Computed values

r²SCAN+rVV10 gives C18H14O2S2 in No. 2 (under 1 GPa) a harmonic average of the effective mass of holes over crystal directions of 1.451 m0. HSE06 predicts that MgZn2Cl6 in No. 12 (-2.25% (001) biaxial strain, out-of-plane dimension fixed) (remark: doubtful) has a harmonic average of the effective mass of holes over crystal directions of 1.022 m0.